Al6Ni3Cu [Amm2, no. 38] by HISS (remark: doubtful: the cell and its end members may not have kept one structure) → energy of mixing from Ni2Al3 and Cu2Al3 in the I4/mmm structure -0.028 meV/atom
Al2In4NP5 [Pm, no. 6], Si_P defect (site 4 of 5), 1 in 10 by r²SCAN (remark: doubtful: the moment doesn't fit the electron count, so bands are partly filled on this k-mesh) → net spin moment of the cell 0.630 μB, largest spin moment on one atom 0.154 μB
alpha-PbO2-type germanium(IV) oxide [Pbcn, no. 60], vanadium replacing Ge, 1 in 8 by r²SCAN → lattice constant a 4.326 Å, lattice constant b 5.326 Å, lattice constant c 4.797 Å, mean distance from the doped site to its 6 nearest neighbours 1.919 Å, change in volume per atom 0.912 %
Ir5Ti4Sc [P4/mmm, no. 123] by PET-OMAD-S (machine-learned potential) → volume 15 Å³ per atom
Hf2Se3 [P21/m], (100) surface, 12.7 Å film by HSE06 (remark: doubtful: it includes the strain energy of another functional's geometry) → surface energy 0.6 J/m²
monoclinic zinc tungsten oxide, Ge_W defect, 1 in 4 by PBEsol → substitution energy 6.3 eV
KNaZn3O4 [Cm] by TASK → calculated widest gap near the Fermi level 2.800 eV, calculated gap between filled and empty levels 2.800 eV
CdZnLi2Rb2Se4 [C222, no. 21] by PBEsol → longitudinal speed of sound in a polycrystal 3.212 km/s, transverse speed of sound in a polycrystal 1.840 km/s, elastic Debye temperature 208.3 K
Zn6AuPt2 [C2/m, no. 12], Ag_Zn defect (next to 3 Au, 4 Pt and 5 Zn), 1 in 24 by GAM → density of states within about 0.4 eV of the Fermi level 0.272 states/eV per atom
half-Heusler ZrNiGe [F-43m] by PBEsol → formation energy -0.8 eV per atom
Pd3Cu5Co [Imm2, no. 44] by EAM (force field) → volume 13 Å³ per atom
RhIrBaB2 [I-4m2, no. 119], P_B defect, 1 in 10 by PBEsol → density of states within about 0.4 eV of the Fermi level 0.296 states/eV per atom